HSE06 run on CaSb2F12, neutral F vacancy (site 5 of 6) in a sheet, 30-atom cell (remark: doubtful) finished: electron affinity (EA) = 6.45 eV
LDA run on Hg2Zn3S5 in Imm2, (010) surface, 9.9 Å film finished: electron affinity (EA) = 4.51 eV
HSE06 run on Ga3B2NP4 in No. 160, (11-20)-oriented surface, 6.9 Å film finished: electron affinity (EA) = 4.11 eV
PBEsol run on NiMoO4 in No. 63, (110)-oriented surface, 14.1 Å film finished: electron affinity (EA) = 4.50 eV
HISS run on Ir2BiO6 in No. 162, (11-20)-oriented surface, 5.3 Å film (remark: not the ground state; doubtful) finished: electron affinity (EA) = 5.89 eV
BLYP run on MgH2OCl2 in Pnma, (100) surface, 8.8 Å film finished: electron affinity (EA) = 1.80 eV
mTASK run on MoO2Cl2 in No. 26, freestanding sheet, 2 layers finished: electron affinity (EA) = 5.68 eV
PBEsol run on RbSrCl3 in Pnma, (001) surface, 3.8 Å film finished: electron affinity (EA) = 1.95 eV